DFT results

Formula, Method, Remark, Result
pyrochlore Ca2Ta2O7(110)/orthorhombic Au2O3(010) interface, r2SCAN+rVV10, -, W_sep 1.50 J/m^2; d_min (film–substrate) 1.98 angstrom; interface dipole -0.58 eV
"crystalline Ta3WN4 on a-ZrO2, interfacial oxygen 7 nm⁻²", DFT (r2SCAN), a learned potential made the glass; this method failed its lab check, effective metal work function 4.969 eV
orthorhombic Y3Ge4(001)/L10 MnPt(110) interface, r2SCAN+rVV10, -, W_sep 3.11 J/m^2; d_min (film–substrate) 2.55 angstrom; work function difference (film minus the substrate) -0.42 eV
tetragonal Zr2Ni(110)/cubic LiBr(100) interface, r2SCAN+rVV10, this method failed a lab check: work of separation, W_sep 0.76 J/m^2
GaAs(110) covered by TaNi2Ga, r2SCAN with HSE06 band edges, this method failed its lab check, electron barrier height 0.53 eV; hole barrier height 0.69 eV
P-62m TaN(10-10) on Pnma LaYO3(110), r2SCAN+rVV10, this method failed a lab check: work of separation, W_sep 2.85 J/m^2
GaAs0.1875P0.8125/In0.0625Al0.9375P heterostructure grown on GaAs0.1875P0.8125(001), HSE06+SOC, -, barrier height for electrons going from the first layer to the second layer -0.551 eV; barrier height for holes going from the first layer to the second layer 0.650 eV; calculated Eg(first layer) 2.120 eV; calculated Eg(second layer) 2.219 eV
"F-43m CdTe(100) on I-42d ZnSnSb2(100), fit 3", r2SCAN+rVV10 with dielectric-dependent hybrid r2SCAN band edges, not checked against measurements, barrier height for holes going from the film to the substrate -1.26 eV; barrier height for electrons going from the substrate to the film 0.03 eV